Simulation summary

At the r2SCAN+rVV10 level, the (0 0 1) surface of tetragonal β-Bi2O3 (11.1 Å film) (remark: doubtful: it includes the strain energy of another functional's geometry) shows a surface energy γ of 0.77 J/m².
According to r2SCAN+SOC, neutral interstitial H in tetragonal Ba2TiNbO6 (P4/mmm, no. 123) (30-atom cell) has a density of states N(E) averaged over approximately E_F ± 0.4 eV of 0.246 states/eV per atom.
According to vdW-DF2, a Pb dopant on an Ag site in tetragonal Mg2PdAg (P4/mmm, no. 123) (1 in 8) (remark: doubtful: it includes the strain energy of another functional's geometry) has an energy of substitution of 0.93 eV.
According to DFT-LDA, the (1 0 0) surface of tetragonal ordered Hf0.5Ti0.5O2 (I-4m2, no. 119) (3.9 Å film) has a computed minimum direct energy gap of 4.038 eV.
According to DFT (PBE), the (1 1 0) surface of orthorhombic ZrSnSe4 (Imma, no. 74) (8.2 Å film) has a valence band maximum below the vacuum level of 5.86 eV.
At the DFT (PBE) level, a Ge dopant on a Si site in tetragonal CaCu2Si2 (I4/mmm, no. 139) (25% Ge) shows a cell length a of 4.090 angstrom, a unit-cell parameter c of 10.02 angstrom and an avg. dopant–NN distance (5 neighbors) of 2.481 angstrom.
According to rSCAN, A15 Nb3Ga (Pm-3n, no. 223) has a density of states N(E) averaged over approximately E_F ± 0.4 eV of 1.218 states/eV per atom.
According to MACE-MPA-0 (machine-learned potential), CsCl-type CaCd has a mean atomic volume of 28.6 Å^3/atom.
According to DFT (PBE), ScAlN2 (Cm) has a m_e* of 1.18 m_0.
According to DFT (PBEsol), SnSi5Ge5C (Cm) has an average distance d_avg from Ge to the 4 nearest atoms of 2.420 angstrom and an average distance d_avg from C to the 4 nearest atoms of 2.105 angstrom.
At the DFT (PBEsol) level, orthorhombic Ta2NbP3 (Amm2, no. 38) shows a cell length a of 3.318 angstrom, a lattice parameter b of 3.285 angstrom, a unit-cell parameter c of 17.08 angstrom, a density of 9.774 g/cm3, an average nearest-neighbor distance of 2.519 angstrom and a shortest interatomic contact of 2.519 angstrom.
At the DFT (PBEsol) level, the neutral Zn vacancy in rhombohedral MgZnGe2O6 (R3, no. 146) (40-atom cell) shows a net magnetic moment of the simulation cell (spin only) of 2.001 μ_B and a largest local magnetic moment (spin contribution) of 0.202 μ_B.
At the DFT-LDA level, hcp Rh (P63/mmc, no. 194) shows a density of states N(E) averaged over approximately E_F ± 0.2 eV of 1.723 states/eV per atom.
At the DFT-LDA level, the (0 0 1) surface of Si (4.1 Å film, hydrogen-capped) shows a CBM depth below vacuum of 3.65 eV.
At the MACE-MPA-0+D3(BJ) (machine-learned potential) level, the neutral Zn vacancy in rhombohedral ZnSnO3 (R32, no. 155) (40-atom cell, from the pure elements) shows a ΔE_f of 4.71 eV.
According to HSE06 hybrid DFT, the (11-20) surface of 2H-ScCuO2 (P63/mmc) (6.5 Å film) has a CBM depth below vacuum of 1.63 eV.
According to rev-vdW-DF2, a 2D sheet of orthorhombic BP (Fmm2, no. 42) (1 layer) has a cleaving energy of 0.32 J/m².
At the r2SCAN meta-GGA level, monoclinic ScInTa2O8 (P2, no. 3) shows a density of 7.524 g/cm3, an average nearest-neighbor distance of 1.961 angstrom, a cell length a of 4.836 angstrom, a lattice parameter b of 5.758 angstrom, a unit-cell parameter c of 5.151 angstrom and a conventional-cell β of 91.32 deg.
According to r2SCAN+rVV10, a sheet of MoSe2 has a computed VBM–CBM gap of 1.55 eV.
According to r2SCAN+D3(BJ), orthorhombic NbW3Se8 (Pmm2, no. 25) has a cell length a of 3.337 angstrom, a lattice parameter b of 12.94 angstrom, a unit-cell parameter c of 5.784 angstrom, a density of 8.485 g/cm3, an average nearest-neighbor distance of 2.535 angstrom and an average distance d_avg from W to the 6 nearest atoms of 2.536 angstrom.
At the r2SCAN+rVV10 level, neutral interstitial W in 2H-WSSe (P63mc, no. 186) (24-atom cell) (remark: doubtful: the cells may differ in a second way, such as a distortion that only some of them made, so their differences needn't come from the stated change) shows a computed HOMO-LUMO gap of 0.000 eV.
According to SevenNet-l3i5 (machine-learned potential), triclinic Gd4LuSc3O12 (P-1, no. 2) has a modulus of rigidity (Hill average) of 71.75 GPa, a Young's modulus E in the Hill approximation of 186.5 GPa, a highest Gamma-point phonon wavenumber of the calculated cell of 633.2 cm-1, an energy of mixing ΔE_mix (reference states: GdScO3 and GdLuO3, both in space group Pnma) of 3.637 meV per atom, a ν_VRH of 0.299 and an isotropic aggregate V_P of 5.908 km s⁻¹.
According to DFT (PBEsol), a neutral Si-on-Ni antisite in rhombohedral CoNiSi4 (R-3m, no. 166) (24-atom cell, from the pure elements) has a ΔE_f of 3.13 eV.
At the SevenNet-l3i5 (machine-learned potential) level, hexagonal Co3Ge2 (P-6m2, no. 187) shows a heat of formation of -0.15 eV per atom.
At the PBE+D3(BJ) level, the (11-20) surface of rhombohedral ordered AlP0.5As0.5 (R3m, no. 160) (5.9 Å film) (remark: doubtful: it includes the strain energy of another functional's geometry) shows a surface energy γ of 1.14 J/m².
According to mBJ, InGa3Sb4 (P-43m) has a m_e* of 0.04 m_0.
According to PET-OMat-S (machine-learned potential), the neutral Cs vacancy in orthorhombic CsAuSe (Cmcm, no. 63) (24-atom cell, from the pure elements) has a ΔE_f of 2.40 eV.
According to PET-OMat-S (machine-learned potential), the (0 0 1) surface of cubic RuAl (P213, no. 198) (7.1 Å film) has a surface energy γ of 1.91 J/m².
According to DFT (PBEsol), a neutral C-on-Si antisite (site 1 of 3) in 6H-SiC (P63mc) (48-atom cell, C-rich) has a ΔE_f of 3.25 eV.
At the HSEsol level, rhombohedral ordered Sc0.8In0.2N (R-3m, no. 166) shows a computed maximum gap around the Fermi energy of 1.408 eV and a computed HOMO-LUMO gap of 1.408 eV.
According to DFT (PBEsol), rhombohedral CaCdC2O6 (R-3, no. 148) has a hole effective mass (harmonic mean over directions) of 1.960 m_0, a highest Gamma-point phonon wavenumber of the calculated cell of 1409 cm-1 and an energy of mixing ΔE_mix (reference states: CaCO3 and CdCO3, both in space group R-3c) of -0.702 meV per atom.
At the rev-vdW-DF2 level, triclinic Nb3Se2S4 (P1, no. 1) shows an energy of mixing ΔE_mix (reference states: NbSe2 and NbS2, both in space group R3m) of -1.772 meV per atom.